Relaxed structures from a DFT study of these cases:
- the reaction CuCl(py)* + H* (on O) → Cu vacancy holding 1 H + CuCl(py)(g) (py = pyridine) at a top Cu atom (originally bonded to 1 O) on bare Cu2O(111)
- the reaction Cu* + HCl(g) + pyridine(g) → Cu vacancy holding 1 H + CuCl(py)(g) (py = pyridine) at a top Cu atom (originally bonded to 1 O) on bare Cu2O(111)
- the vacancy left by removing a top Cu atom (originally bonded to 1 O) and putting 1 H in its place on bare Cu2O(111)
- the etch reaction 1/2 Cu2O(s) + HCl(g) + pyridine(g) → CuCl(py)(g) + 0.5 H2O(g) (py = pyridine) of bulk Cu2O (Pn-3m)
- a top Cu atom (originally bonded to 1 O) carrying 1 Cl and 1 py (the surface has 1 H on its O atoms; py = pyridine) on bare Cu2O(111)

They can include metastable forms and reference structures, such as a clean host or a free molecule. Learned potentials proposed many of the starting structures, and made any amorphous part.

A slab (C5ClCu64H6NO32), relaxed in r2SCAN+rVV10 with the first 48 atoms held:
109
Lattice="11.9648 0 0 -5.9824 10.3618 0 0 0 27.5" pbc="T T F"
O 3.5 1.739 6
O 9.482 1.739 6
O 0.509 6.92 6
O 6.491 6.92 6
Cu -1.04 2.603 6.627
Cu 4.942 2.603 6.627
Cu -4.031 7.784 6.627
Cu 1.951 7.784 6.627
Cu 3.378 0.077 6.687
Cu 9.361 0.077 6.687
Cu 2.124 2.662 6.716
Cu 8.107 2.662 6.716
Cu 0.387 5.258 6.687
Cu 6.369 5.258 6.687
Cu -0.867 7.843 6.716
Cu 5.116 7.843 6.716
O 0.505 3.472 7.111
O 6.487 3.472 7.111
O -2.486 8.653 7.111
O 3.496 8.653 7.111
Cu -2.011 4.684 7.224
Cu 3.971 4.684 7.224
Cu -5.002 9.865 7.224
Cu 0.98 9.865 7.224
O -0.15 0.395 8.472
O 5.833 0.395 8.472
O -3.141 5.576 8.472
O 2.841 5.576 8.472
Cu 0.05 3.676 8.914
Cu 6.032 3.676 8.914
Cu -2.941 8.857 8.914
Cu 3.041 8.857 8.914
Cu 1.334 1.229 9.211
Cu 4.325 1.218 9.158
Cu 7.316 1.229 9.211
Cu 10.307 1.218 9.158
Cu -1.658 6.41 9.211
Cu 1.334 6.399 9.158
Cu 4.325 6.41 9.211
Cu 7.316 6.399 9.158
Cu 2.772 3.872 9.252
Cu 8.754 3.872 9.252
Cu -0.219 9.053 9.252
Cu 5.763 9.053 9.252
O 2.842 2.11 9.836
O 8.824 2.11 9.836
O -0.149 7.291 9.836
O 5.833 7.291 9.836
O -0.2 3.845 10.748
O 5.709 3.85 10.729
O -3.283 9.027 10.718
O 2.758 8.957 10.747
Cu 5.744 2.128 11.432
Cu -1.688 4.725 11.438
Cu 7.221 4.678 11.427
Cu -3.227 7.27 11.365
Cu 1.258 9.83 11.416
Cu -4.773 9.91 11.437
Cu -1.744 9.879 11.352
Cu -0.249 2.133 11.495
Cu 1.283 4.747 11.47
Cu 4.222 4.719 11.46
Cu 2.735 7.228 11.482
Cu 4.213 9.849 11.526
Cu 8.85 2.021 11.666
Cu 2.748 2.202 11.665
Cu -0.068 7.104 11.675
Cu 5.679 7.304 11.66
O 5.744 0.378 12.04
O 8.729 5.537 12.072
O 11.688 0.397 12.197
O 2.767 5.54 12.187
Cu -1.468 7.983 13.353
Cu 2.763 0.381 13.547
O 8.867 1.972 13.505
O 2.647 2.229 13.509
O 5.631 7.369 13.499
Cu -4.675 8.18 13.535
Cu -0.333 5.826 13.591
Cu 0.937 7.974 13.584
Cu 7.304 2.907 13.728
Cu 4.303 3.007 13.699
Cu 1.087 3.203 13.728
Cu 5.804 5.549 13.7
Cu 3.955 8.13 13.663
Cu 8.567 0.164 13.774
Cu -1.644 3.077 13.812
O -3.058 8.955 13.832
Cu 5.625 0.014 13.874
Cu -3.066 5.963 13.877
Cu 0.056 0.766 14.033
O 5.831 3.82 14.171
O 2.415 8.814 14.304
O -0.311 4.149 14.386
O -2.94 6.588 15.62
Cu -2.488 8.521 15.783
H 10.27 0.75 15.941
C 11.25 0.283 15.991
Cl -0.795 10.045 15.954
C 0.461 1.064 16.062
H 0.417 2.147 16.117
H -2.342 6.018 16.115
H 4.496 8.632 16.178
C 5.381 9.257 16.189
C 1.683 0.401 16.317
H 2.608 0.965 16.402
C 6.626 8.707 16.428
N -4.202 9.444 16.496
H 6.755 7.641 16.583

A slab (C5ClCu64H6NO32), relaxed in r2SCAN+rVV10 with the first 48 atoms held:
109
Lattice="11.9648 0 0 -5.9824 10.3618 0 0 0 27.5" pbc="T T F"
O 3.5 1.739 6
O 9.482 1.739 6
O 0.509 6.92 6
O 6.491 6.92 6
Cu -1.04 2.603 6.627
Cu 4.942 2.603 6.627
Cu -4.031 7.784 6.627
Cu 1.951 7.784 6.627
Cu 3.378 0.077 6.687
Cu 9.361 0.077 6.687
Cu 2.124 2.662 6.716
Cu 8.107 2.662 6.716
Cu 0.387 5.258 6.687
Cu 6.369 5.258 6.687
Cu -0.867 7.843 6.716
Cu 5.116 7.843 6.716
O 0.505 3.472 7.111
O 6.487 3.472 7.111
O -2.486 8.653 7.111
O 3.496 8.653 7.111
Cu -2.011 4.684 7.224
Cu 3.971 4.684 7.224
Cu -5.002 9.865 7.224
Cu 0.98 9.865 7.224
O -0.15 0.395 8.472
O 5.833 0.395 8.472
O -3.141 5.576 8.472
O 2.841 5.576 8.472
Cu 0.05 3.676 8.914
Cu 6.032 3.676 8.914
Cu -2.941 8.857 8.914
Cu 3.041 8.857 8.914
Cu 1.334 1.229 9.211
Cu 4.325 1.218 9.158
Cu 7.316 1.229 9.211
Cu 10.307 1.218 9.158
Cu -1.658 6.41 9.211
Cu 1.334 6.399 9.158
Cu 4.325 6.41 9.211
Cu 7.316 6.399 9.158
Cu 2.772 3.872 9.252
Cu 8.754 3.872 9.252
Cu -0.219 9.053 9.252
Cu 5.763 9.053 9.252
O 2.842 2.11 9.836
O 8.824 2.11 9.836
O -0.149 7.291 9.836
O 5.833 7.291 9.836
O -0.195 3.848 10.748
O 5.711 3.853 10.73
O 2.756 8.95 10.747
O -3.279 9.024 10.723
Cu 5.746 2.131 11.436
Cu -1.685 4.724 11.439
Cu 7.221 4.681 11.437
Cu -3.224 7.266 11.366
Cu 1.262 9.839 11.415
Cu -4.771 9.903 11.443
Cu -1.74 9.881 11.352
Cu -0.246 2.132 11.49
Cu 1.287 4.748 11.475
Cu 4.223 4.704 11.483
Cu 2.73 7.228 11.502
Cu 4.212 9.845 11.524
Cu 8.847 2.025 11.667
Cu 2.746 2.2 11.665
Cu -0.055 7.102 11.671
Cu 5.685 7.301 11.659
O 5.745 0.38 12.043
O 8.734 5.536 12.079
O 11.69 0.394 12.192
O 2.773 5.539 12.198
Cu -1.453 7.982 13.336
Cu 2.768 0.366 13.539
O 8.87 1.979 13.508
O 2.649 2.214 13.51
O 5.64 7.358 13.499
Cu -4.666 8.174 13.526
Cu -0.315 5.828 13.59
Cu 0.946 7.977 13.582
Cu 7.301 2.911 13.727
Cu 4.305 3.008 13.685
Cu 1.092 3.196 13.729
Cu 5.796 5.532 13.686
Cu 3.964 8.125 13.654
Cu 8.58 0.165 13.752
Cu -1.637 3.084 13.802
Cu 5.614 0.023 13.878
Cu -3.053 5.974 13.879
O -3.045 8.94 13.86
Cu 0.021 0.8 14.027
O 5.825 3.814 14.195
O 2.428 8.814 14.296
O -0.301 4.152 14.387
O -2.929 6.61 15.624
Cu -2.509 8.545 15.765
H 10.22 0.766 15.93
C 11.202 0.304 15.984
Cl -0.819 10.073 15.962
C 0.409 1.091 16.055
H 0.358 2.173 16.116
H -2.307 6.054 16.108
H 4.453 8.651 16.168
C 5.337 9.278 16.178
C 1.635 0.43 16.3
H 2.558 0.996 16.379
C 6.584 8.732 16.414
N -4.248 9.475 16.478
H 6.718 7.667 16.567

A slab (C5ClCu64H6NO32), relaxed in r2SCAN+rVV10 with the first 48 atoms held:
109
Lattice="11.9648 0 0 -5.9824 10.3618 0 0 0 27.5" pbc="T T F"
O 3.5 1.739 6
O 9.482 1.739 6
O 0.509 6.92 6
O 6.491 6.92 6
Cu -1.04 2.603 6.627
Cu 4.942 2.603 6.627
Cu -4.031 7.784 6.627
Cu 1.951 7.784 6.627
Cu 3.378 0.077 6.687
Cu 9.361 0.077 6.687
Cu 2.124 2.662 6.716
Cu 8.107 2.662 6.716
Cu 0.387 5.258 6.687
Cu 6.369 5.258 6.687
Cu -0.867 7.843 6.716
Cu 5.116 7.843 6.716
O 0.505 3.472 7.111
O 6.487 3.472 7.111
O -2.486 8.653 7.111
O 3.496 8.653 7.111
Cu -2.011 4.684 7.224
Cu 3.971 4.684 7.224
Cu -5.002 9.865 7.224
Cu 0.98 9.865 7.224
O -0.15 0.395 8.472
O 5.833 0.395 8.472
O -3.141 5.576 8.472
O 2.841 5.576 8.472
Cu 0.05 3.676 8.914
Cu 6.032 3.676 8.914
Cu -2.941 8.857 8.914
Cu 3.041 8.857 8.914
Cu 1.334 1.229 9.211
Cu 4.325 1.218 9.158
Cu 7.316 1.229 9.211
Cu 10.307 1.218 9.158
Cu -1.658 6.41 9.211
Cu 1.334 6.399 9.158
Cu 4.325 6.41 9.211
Cu 7.316 6.399 9.158
Cu 2.772 3.872 9.252
Cu 8.754 3.872 9.252
Cu -0.219 9.053 9.252
Cu 5.763 9.053 9.252
O 2.842 2.11 9.836
O 8.824 2.11 9.836
O -0.149 7.291 9.836
O 5.833 7.291 9.836
O 5.704 3.85 10.728
O -3.274 9.04 10.717
O 2.774 8.97 10.749
O -0.192 3.843 10.752
Cu 5.754 2.128 11.428
Cu -1.684 4.728 11.426
Cu 7.216 4.68 11.429
Cu -3.226 7.281 11.351
Cu 1.272 9.832 11.429
Cu -4.766 9.918 11.438
Cu -1.728 9.888 11.353
Cu -0.235 2.147 11.542
Cu 1.293 4.746 11.474
Cu 4.219 4.723 11.456
Cu 2.736 7.241 11.481
Cu 4.24 9.871 11.489
Cu 8.85 2.056 11.666
Cu 2.675 2.184 11.666
Cu 0.004 7.176 11.676
Cu 5.683 7.265 11.658
O 5.762 0.384 12.049
O 8.732 5.547 12.049
O 11.704 0.402 12.215
O 2.773 5.557 12.187
Cu -1.435 8.008 13.343
Cu 2.761 0.346 13.518
O 8.86 2.029 13.504
O 2.559 2.186 13.51
O 5.631 7.323 13.499
Cu -4.679 8.137 13.531
Cu -0.272 5.883 13.579
Cu 0.981 8.047 13.596
Cu 7.261 2.904 13.719
Cu 4.222 2.953 13.701
Cu 1.059 3.244 13.722
Cu 5.753 5.498 13.696
Cu 4.001 8.181 13.713
Cu 8.67 0.208 13.788
Cu -1.687 3.176 13.809
O -3.063 8.92 13.815
Cu 5.567 0.054 13.881
Cu -3.01 5.945 13.852
Cu 11.356 0.033 14.057
O 5.753 3.765 14.156
O 2.458 8.871 14.35
O -0.323 4.211 14.373
O -2.837 6.553 15.596
H 0.031 1.788 15.85
Cu -2.486 8.512 15.769
C 0.174 0.716 15.95
H -2.174 6.012 16.038
Cl -0.857 10.105 15.959
H 2.331 0.879 16.128
C 5.06 10.196 16.104
C 1.473 0.214 16.167
H 10.025 0.205 16.174
C 5.346 8.85 16.432
N -4.256 9.303 16.477
H 4.538 8.143 16.573
C 6.654 8.453 16.587
H 6.911 7.425 16.816

A slab (C5ClCu64H6NO32), relaxed in r2SCAN+rVV10 with the first 48 atoms held:
109
Lattice="11.9648 0 0 -5.9824 10.3618 0 0 0 27.5" pbc="T T F"
O 3.5 1.739 6
O 9.482 1.739 6
O 0.509 6.92 6
O 6.491 6.92 6
Cu -1.04 2.603 6.627
Cu 4.942 2.603 6.627
Cu -4.031 7.784 6.627
Cu 1.951 7.784 6.627
Cu 3.378 0.077 6.687
Cu 9.361 0.077 6.687
Cu 2.124 2.662 6.716
Cu 8.107 2.662 6.716
Cu 0.387 5.258 6.687
Cu 6.369 5.258 6.687
Cu -0.867 7.843 6.716
Cu 5.116 7.843 6.716
O 0.505 3.472 7.111
O 6.487 3.472 7.111
O -2.486 8.653 7.111
O 3.496 8.653 7.111
Cu -2.011 4.684 7.224
Cu 3.971 4.684 7.224
Cu -5.002 9.865 7.224
Cu 0.98 9.865 7.224
O -0.15 0.395 8.472
O 5.833 0.395 8.472
O -3.141 5.576 8.472
O 2.841 5.576 8.472
Cu 0.05 3.676 8.914
Cu 6.032 3.676 8.914
Cu -2.941 8.857 8.914
Cu 3.041 8.857 8.914
Cu 1.334 1.229 9.211
Cu 4.325 1.218 9.158
Cu 7.316 1.229 9.211
Cu 10.307 1.218 9.158
Cu -1.658 6.41 9.211
Cu 1.334 6.399 9.158
Cu 4.325 6.41 9.211
Cu 7.316 6.399 9.158
Cu 2.772 3.872 9.252
Cu 8.754 3.872 9.252
Cu -0.219 9.053 9.252
Cu 5.763 9.053 9.252
O 2.842 2.11 9.836
O 8.824 2.11 9.836
O -0.149 7.291 9.836
O 5.833 7.291 9.836
O 5.703 3.848 10.73
O -3.269 9.036 10.723
O 2.773 8.965 10.749
O -0.188 3.849 10.751
Cu 5.752 2.127 11.435
Cu -1.684 4.727 11.429
Cu 7.212 4.682 11.436
Cu -3.223 7.277 11.355
Cu 1.275 9.835 11.424
Cu -4.759 9.914 11.447
Cu -1.725 9.887 11.357
Cu -0.228 2.15 11.541
Cu 1.291 4.747 11.494
Cu 4.233 4.73 11.481
Cu 2.732 7.237 11.484
Cu 4.24 9.872 11.482
Cu 8.843 2.065 11.666
Cu 2.683 2.165 11.664
Cu 0.007 7.159 11.671
Cu 5.677 7.273 11.658
O 5.765 0.381 12.054
O 8.731 5.544 12.057
O 11.707 0.401 12.209
O 2.777 5.553 12.196
Cu -1.428 7.991 13.329
Cu 2.777 0.327 13.515
O 8.852 2.035 13.507
O 2.583 2.17 13.509
O 5.624 7.336 13.5
Cu -4.677 8.137 13.52
Cu -0.264 5.869 13.579
Cu 0.983 8.035 13.59
Cu 7.254 2.919 13.718
Cu 4.238 2.961 13.684
Cu 1.079 3.228 13.705
Cu 5.735 5.502 13.672
Cu 3.997 8.199 13.715
Cu 8.656 0.212 13.776
Cu -1.675 3.166 13.79
O -3.052 8.899 13.845
Cu 5.565 0.045 13.885
Cu -3.016 5.95 13.858
Cu 11.304 0.077 14.048
O 5.751 3.782 14.179
O 2.445 8.877 14.35
O -0.302 4.192 14.363
O -2.856 6.567 15.605
Cu -2.546 8.529 15.75
H -0.017 1.843 15.834
C 0.118 0.769 15.935
H -2.174 6.044 16.043
Cl -0.893 10.109 15.963
C 1.414 0.256 16.145
H 2.278 0.913 16.099
C 4.999 10.258 16.093
H 9.967 0.274 16.166
C 5.274 8.909 16.42
N -4.326 9.344 16.455
H 4.46 8.209 16.563
C 6.58 8.501 16.57
H 6.829 7.471 16.797

A slab (C5ClCu64H6NO32), relaxed in r2SCAN+rVV10 with the first 48 atoms held:
109
Lattice="11.9648 0 0 -5.9824 10.3618 0 0 0 27.5" pbc="T T F"
O 3.5 1.739 6
O 9.482 1.739 6
O 0.509 6.92 6
O 6.491 6.92 6
Cu -1.04 2.603 6.627
Cu 4.942 2.603 6.627
Cu -4.031 7.784 6.627
Cu 1.951 7.784 6.627
Cu 3.378 0.077 6.687
Cu 9.361 0.077 6.687
Cu 2.124 2.662 6.716
Cu 8.107 2.662 6.716
Cu 0.387 5.258 6.687
Cu 6.369 5.258 6.687
Cu -0.867 7.843 6.716
Cu 5.116 7.843 6.716
O 0.505 3.472 7.111
O 6.487 3.472 7.111
O -2.486 8.653 7.111
O 3.496 8.653 7.111
Cu -2.011 4.684 7.224
Cu 3.971 4.684 7.224
Cu -5.002 9.865 7.224
Cu 0.98 9.865 7.224
O -0.15 0.395 8.472
O 5.833 0.395 8.472
O -3.141 5.576 8.472
O 2.841 5.576 8.472
Cu 0.05 3.676 8.914
Cu 6.032 3.676 8.914
Cu -2.941 8.857 8.914
Cu 3.041 8.857 8.914
Cu 1.334 1.229 9.211
Cu 4.325 1.218 9.158
Cu 7.316 1.229 9.211
Cu 10.307 1.218 9.158
Cu -1.658 6.41 9.211
Cu 1.334 6.399 9.158
Cu 4.325 6.41 9.211
Cu 7.316 6.399 9.158
Cu 2.772 3.872 9.252
Cu 8.754 3.872 9.252
Cu -0.219 9.053 9.252
Cu 5.763 9.053 9.252
O 2.842 2.11 9.836
O 8.824 2.11 9.836
O -0.149 7.291 9.836
O 5.833 7.291 9.836
O -0.195 3.845 10.749
O 5.71 3.856 10.729
O -3.284 9.028 10.718
O 2.762 8.956 10.748
Cu -1.742 9.88 11.346
Cu 5.744 2.131 11.425
Cu -1.684 4.725 11.435
Cu 7.223 4.683 11.426
Cu -3.225 7.271 11.362
Cu 1.266 9.832 11.425
Cu -4.771 9.915 11.437
Cu -0.247 2.132 11.493
Cu 4.223 4.723 11.462
Cu 1.284 4.753 11.467
Cu 2.737 7.229 11.488
Cu 4.218 9.848 11.526
Cu 8.855 2.017 11.666
Cu 2.744 2.195 11.665
Cu -0.053 7.124 11.677
Cu 5.677 7.296 11.659
O 5.746 0.382 12.033
O 8.735 5.539 12.068
O 11.69 0.398 12.199
O 2.767 5.542 12.192
Cu -1.458 7.994 13.354
Cu 2.756 0.373 13.547
O 8.875 1.976 13.505
O 2.641 2.221 13.509
O 5.633 7.361 13.498
Cu -4.673 8.168 13.534
Cu -0.317 5.844 13.593
Cu 0.948 7.993 13.586
Cu 7.31 2.906 13.725
Cu 4.301 2.995 13.698
Cu 1.088 3.205 13.729
Cu 5.799 5.541 13.697
Cu 3.959 8.128 13.669
Cu 8.583 0.167 13.784
Cu -1.641 3.086 13.81
O -3.058 8.947 13.835
Cu 5.604 0.036 13.869
Cu -3.06 5.96 13.873
Cu 0.027 0.78 14.037
O 5.829 3.81 14.163
O 2.425 8.818 14.322
O -0.308 4.161 14.377
O -2.947 6.583 15.617
Cu -2.513 8.52 15.794
Cl -0.825 10.064 15.947
C 11.22 0.3 15.996
H 10.244 0.773 15.951
C 0.436 1.074 16.064
H 0.398 2.157 16.125
H -2.357 6.01 16.118
H 4.453 8.654 16.182
C 5.343 9.272 16.189
C 1.655 0.402 16.311
H 2.584 0.959 16.395
C 6.586 8.715 16.426
N -4.238 9.445 16.489
H 6.707 7.649 16.582

A slab (C5ClCu64H6NO32), relaxed in r2SCAN+rVV10 with the first 48 atoms held:
109
Lattice="11.9648 0 0 -5.9824 10.3618 0 0 0 27.5" pbc="T T F"
O 3.5 1.739 6
O 9.482 1.739 6
O 0.509 6.92 6
O 6.491 6.92 6
Cu -1.04 2.603 6.627
Cu 4.942 2.603 6.627
Cu -4.031 7.784 6.627
Cu 1.951 7.784 6.627
Cu 3.378 0.077 6.687
Cu 9.361 0.077 6.687
Cu 2.124 2.662 6.716
Cu 8.107 2.662 6.716
Cu 0.387 5.258 6.687
Cu 6.369 5.258 6.687
Cu -0.867 7.843 6.716
Cu 5.116 7.843 6.716
O 0.505 3.472 7.111
O 6.487 3.472 7.111
O -2.486 8.653 7.111
O 3.496 8.653 7.111
Cu -2.011 4.684 7.224
Cu 3.971 4.684 7.224
Cu -5.002 9.865 7.224
Cu 0.98 9.865 7.224
O -0.15 0.395 8.472
O 5.833 0.395 8.472
O -3.141 5.576 8.472
O 2.841 5.576 8.472
Cu 0.05 3.676 8.914
Cu 6.032 3.676 8.914
Cu -2.941 8.857 8.914
Cu 3.041 8.857 8.914
Cu 1.334 1.229 9.211
Cu 4.325 1.218 9.158
Cu 7.316 1.229 9.211
Cu 10.307 1.218 9.158
Cu -1.658 6.41 9.211
Cu 1.334 6.399 9.158
Cu 4.325 6.41 9.211
Cu 7.316 6.399 9.158
Cu 2.772 3.872 9.252
Cu 8.754 3.872 9.252
Cu -0.219 9.053 9.252
Cu 5.763 9.053 9.252
O 2.842 2.11 9.836
O 8.824 2.11 9.836
O -0.149 7.291 9.836
O 5.833 7.291 9.836
O -0.195 3.848 10.748
O 5.71 3.854 10.73
O -3.279 9.025 10.723
O 2.756 8.951 10.747
Cu 5.746 2.132 11.435
Cu -1.686 4.724 11.439
Cu 7.221 4.681 11.437
Cu -3.224 7.268 11.367
Cu 1.261 9.839 11.415
Cu -4.771 9.902 11.443
Cu -1.74 9.881 11.352
Cu -0.246 2.132 11.49
Cu 1.287 4.749 11.474
Cu 4.224 4.706 11.483
Cu 2.729 7.229 11.5
Cu 4.211 9.846 11.524
Cu 8.849 2.026 11.667
Cu 2.745 2.199 11.665
Cu -0.057 7.109 11.672
Cu 5.683 7.299 11.659
O 5.746 0.382 12.044
O 8.734 5.537 12.079
O 11.689 0.395 12.193
O 2.772 5.54 12.198
Cu -1.455 7.985 13.34
Cu 2.765 0.365 13.541
O 8.872 1.981 13.507
O 2.647 2.213 13.51
O 5.636 7.355 13.498
Cu -4.672 8.173 13.528
Cu -0.316 5.833 13.591
Cu 0.944 7.982 13.583
Cu 7.303 2.91 13.729
Cu 4.304 3.005 13.685
Cu 1.091 3.197 13.728
Cu 5.794 5.53 13.687
Cu 3.961 8.124 13.654
Cu 8.581 0.167 13.753
Cu -1.635 3.086 13.802
Cu 5.611 0.025 13.878
Cu -3.054 5.973 13.88
O -3.051 8.939 13.857
Cu 0.024 0.798 14.027
O 5.825 3.81 14.193
O 2.427 8.817 14.297
O -0.3 4.155 14.386
O -2.932 6.607 15.624
Cu -2.507 8.541 15.768
H 10.224 0.77 15.93
C 11.204 0.306 15.984
Cl -0.823 10.075 15.961
C 0.413 1.092 16.055
H 0.363 2.175 16.114
H -2.315 6.049 16.112
H 4.454 8.654 16.167
C 5.338 9.281 16.178
C 1.638 0.43 16.302
H 2.561 0.996 16.382
C 6.586 8.734 16.415
N -4.246 9.475 16.48
H 6.717 7.668 16.569
